{"formula": "bixbyite indium(III) oxide", "case": "Oᵢ–Ga(In), charge state +2, at the In site coordinated by 6 O at 2.13–2.23 Å", "xc": "r²SCAN", "remark": "such values missed their lab check", "initial-state chemical shift of the oxygen 1s binding energy for one atom 1.0 Å from the centre of the defect, referenced to the perfect lattice [eV]": 6.09, "initial-state chemical shift of the oxygen 1s binding energy for one atom 1.9 Å from the centre of the defect, referenced to the perfect lattice [eV]": 3.23, "initial-state chemical shift of the oxygen 1s binding energy for one atom 2.0 Å from the centre of the defect, referenced to the perfect lattice [eV]": 3.24, "initial-state chemical shift of the oxygen 1s binding energy for one atom 2.1 Å from the centre of the defect, referenced to the perfect lattice [eV]": 0.70, "initial-state chemical shift of the oxygen 1s binding energy for one atom 2.3 Å from the centre of the defect, referenced to the perfect lattice [eV]": 1.25, "initial-state O 1s ΔBE referenced to the defect-free host (1 atom, distance to defect center 2.4 Å, algebraic minimum over 2 nonequivalent sites at that distance) [eV]": 0.86}
{"formula": "amorphous indium gallium zinc oxide with an atomic ratio of In:Ga:Zn = 1:1:4", "case": "O atom (bonded to 2 In and 1 Zn; 3.92 Å from the defect) at interstitial H (charge +1; as a hydroxyl; nearest metals Zn at 2.3 Å, Zn at 2.4 Å, Zn at 2.5 Å, Zn at 2.6 Å and In at 2.7 Å)", "xc": "r²SCAN", "remark": "not checked against measurements; a learned potential made the glass; without the cell's charged background, about 0.2 eV higher per unit of positive charge; with the core hole its sign may differ", "initial-state oxygen 1s core-electron binding energy minus its mean value in the film without defects [eV]": -0.12, "initial-state contribution to the O 1s binding energy shift, referenced to the same atom with no defect present [eV]": 0.14}
{"formula": "gas-phase reaction TiCl3(OtBu) → TiCl3 + OtBu", "xc": "a collision-limit estimate on CCSD(T)//PBE0-D3(BJ)", "remark": "not checked against measurements", "log10 of an upper bound on the high-pressure rate constant in s⁻¹ at 200 °C": -28.4, "log10 of an upper bound on the high-pressure rate constant in s⁻¹ at 300 °C": -20.2, "log10 of an upper bound on the high-pressure rate constant in s⁻¹ at 400 °C": -14.3}
{"formula": "gaseous MoO2(OiPr)", "case": "name: isopropoxodioxomolybdenum", "xc": "binary-encounter-Bethe (BEB) theory on Hartree-Fock orbitals with an ωB97M-V threshold", "remark": "not checked against measurements; Hartree-Fock's electronic state may differ from DFT's", "total electron-impact ionization cross section at 70 eV [Å²]": 14.8, "total electron-impact ionization cross section at 100 eV [Å²]": 15.0, "total electron-impact ionization cross section at 200 eV [Å²]": 12.6, "total electron-impact ionization cross section at 500 eV [Å²]": 7.76, "total electron-impact ionization cross section at 1000 eV [Å²]": 4.79}
{"formula": "slab model of the orthorhombic Pca21 ZrO₂ (101) surface (free-standing, 8 cation layers)", "case": "polar axis c, in-plane lattice relaxed, with areas as cut, with 1 × (OH⁻ added on the positive face and H⁺ added on the negative face) per 37 Å² cell", "xc": "r²SCAN+rVV10", "remark": "not checked against measurements", "bulk-referenced out-of-plane strain between cation planes 7 and 8 (labeled from the face with positive bound polarization charge) [%]": -9.5}
{"formula": "polar o-ZrO₂ with 6.25% of the cations replaced by Ge", "case": "polar-phase (001) in-plane lattice, ε_∥ = +1%, this phase in its lowest-energy epitaxial orientation, single quasirandom Zr₃₀Ge₂O₆₄ supercell", "xc": "LDA", "remark": "not checked against measurements", "pseudocubic short-axis length [Å]": 4.968, "middle pseudocubic lattice parameter [Å]": 5.048, "length of the longest pseudocubic cell edge [Å]": 5.280}
{"formula": "Hf_W-V_Se defect pair in a free-standing 2H-WSe₂ monolayer", "xc": "HSE06", "stable charge state at midgap Fermi level [e]": -1, "most positive stable charge state [e]": 0.00, "lowest stable charge state [e]": -2}
{"formula": "amorphous SiO2 with 4.1 OH per nm²", "case": "etch step (*O)2Si(OH)2 + H2O(g) → (*O)Si(OH)3 + *OH (H2O breaking the Si-O back bond, with a neighbouring group of the surface as the proton's relay; once the site has reacted with 1 H2O), at the Si that starts bonded to O at 1.62, O at 1.63, O at 1.63 and O at 1.64 Å, whose 1.64 Å bond breaks, 1.45 nm² cell", "xc": "transition-state theory on HSE06-D3(BJ)//r²SCAN+rVV10", "remark": "r2SCAN+rVV10 missed its lab check on barriers; one patch of a glass that a learned potential made; one site of one small amorphous model; the surface is metastable, as it has a lower form", "log10(r/s⁻¹) for barrier crossing per vacant site from the gas at 1 Torr and 250 °C": -13.1, "log10(r/s⁻¹) for barrier crossing per vacant site from the gas at 1 Torr and 600 °C": -6.7, "base-10 logarithm of the first-order rate constant in s⁻¹ for reaction of the adsorbed reactant at 25 °C": -25.2, "base-10 logarithm of the first-order rate constant in s⁻¹ for reaction of the adsorbed reactant at 250 °C": -8.7, "base-10 logarithm of the first-order rate constant in s⁻¹ for reaction of the adsorbed reactant at 600 °C": 0.1}
{"formula": "amorphous In-Ga-Zn oxide (In:Ga:Zn = 2:2:1)", "case": "Zn atom (bonded to 4 O; 2.39 Å from the defect) at interstitial H (charge -1; as a hydroxyl; nearest metals Zn at 2.4 Å, Zn at 2.5 Å, In at 2.8 Å, In at 2.9 Å and In at 2.9 Å)", "xc": "r²SCAN", "remark": "such values missed their lab check; a learned potential made the glass; metals trap two of the electrons, and in HSE06 such forms are almost never as stable as charge +1; includes a lasting rearrangement of the glass", "C_Q (e²qQ/h) of ⁶⁷Zn [MHz]": 18.9, "asymmetry parameter of the nuclear quadrupole interaction": 0.52}
{"formula": "Cu substituting for Al at the Σ3 (112)[1-10] symmetric tilt grain boundary in L12 Al3Sc", "case": "solute concentration per unit boundary area: 0.61 nm⁻²", "xc": "r²SCAN", "remark": "the solute's site lies off the boundary plane", "minimum Cu–Al separation [Å]": 2.57, "minimum Cu–Sc separation [Å]": 2.79, "Q_Bader of solute Cu [e]": -1.19, "increase in normal expansion over the pure, solute-free grain boundary [Å]": -0.03}
{"formula": "polar orthorhombic (Pca21) ZrO2 with Mg on 3.12% of the cation sites and compensating vacancies on 1.56% of the O sites", "case": "(001) film at +2% biaxial strain, one quasi-random Zr31MgO63 cell, uniform polarization reversal through the tetragonal structure", "xc": "HSE06 on r²SCAN+rVV10 geometries", "remark": "not checked against measurements; the band's highest image may be no saddle; the tetragonal structure is no minimum here, so the path may pass by others", "activation barrier for ferroelectric switching [meV per formula unit]": 34.5}
{"formula": "Ca-doped polar orthorhombic ZrO₂ (Pca2₁) with Ca on 3.12% of cation sites and charge-compensating vacancies on 1.56% of O sites", "case": "(001) thin film, in-plane biaxial strain +3%, one Zr₃₁CaO₆₃ quasirandom supercell, homogeneous ferroelectric switching along the polar/spacer layer-exchange path", "xc": "HSE06 on r²SCAN+rVV10 geometries", "remark": "not checked against measurements; the path passes a structure below both polar states; may be too low, as this method's own top may lie elsewhere", "activation barrier for ferroelectric switching [meV per formula unit]": 0.2}
{"formula": "rutile TiO₂ supercell (16 formula units) containing 1 interstitial H plus 1 Al substituting for Ti", "case": "energetically most favorable arrangement found, no external stress, P1 space group, axes of the rutile parent cell with a ≤ b, single-domain fixed-cell response at 0 K", "xc": "PBEsol", "remark": "the same calculation in r2SCAN+rVV10 missed its lab check; the rutile cell can't hold a distortion that may lower it; functionals disagree over twofold along one direction; the cell is polar, so this may be a frozen ferroelectric's response; undoped rutile TiO2 comes out much too soft", "lowest principal static dielectric constant": 136, "intermediate principal value of the static permittivity tensor": 214, "largest principal component of the total (electronic + ionic) static dielectric tensor": 470}
{"formula": "H₂O₂ adsorbed on TiN(111) terminated by a complete O layer on the sites of the next N layer", "case": "coverage 1.08 × 10¹⁴ cm⁻², molecular state", "xc": "r²SCAN+rVV10", "remark": "an idealized termination; at best metastable, as a reacted form is lower in r2SCAN+rVV10", "adsorption-induced deformation energy of the surface [eV]": 0.41, "distortion energy of the adsorbate, E_dist,ads [eV]": 0.03, "interaction energy between the distorted adsorbate and distorted surface [eV]": -0.83, "nonlocal vdW term of the adsorption energy [eV]": -0.16, "change in zero-point energy upon adsorption [eV]": 0.08, "highest adsorbate harmonic frequency [cm-1]": 3689}
{"formula": "second transition state in the aqueous cleavage of the Si-Si bond of Si(OH)-Si under the dimer of a nine-atom cage cut from Si(100) and capped with H (a cluster model of silicon) by water", "case": "3 further explicit waters, in pure water, direct path with no adduct; at this point: 2 H transfers", "xc": "B3LYP-D4/C-PCM", "Si–Si_LG distance (LG: leaving group) [Å]": 3.928, "magnitude of the imaginary frequency ν‡ [cm-1]": 1004}
{"formula": "bare (0001)-oriented β-Si₃N₄ surface", "case": "Ru atom (bonded to H and 9 C, and to Si of the surface) of intact adsorbed RuCp2, adsorbate coverage of 0.67 per nm²", "xc": "r²SCAN ΔSCF on r²SCAN+rVV10 geometries", "remark": "not checked against measurements; the surface is metastable, as it has a lower form; partly dissociated, with a bond stretched by over 18%; less sure for a transition metal in a compound", "initial-state part of the Ru 3d5/2 shift (relative to Ru bonded to 10 C in gaseous RuCp2) [eV]": 3.21}